Calculated properties

With PET-OMat-S (machine-learned potential), we obtain for NaLiTaNbS6 (R3) (remark: doubtful: the cell and its end members may not have kept one structure) a ΔE$_{mix}$ vs. R3 Li$_{2}$TaNbS$_{6}$ and R3 Na$_{2}$TaNbS$_{6}$ of 9.286 meV atom⁻¹.